According to rev-vdW-DF2, BH2_ads on rhodium (211) has a shortest bond from adsorbate B to surface Rh of 2.09 Å, a shortest bond from adsorbate H to surface Rh of 1.87 Å and a longest B-H bond length within the adsorbate of 1.37 Å.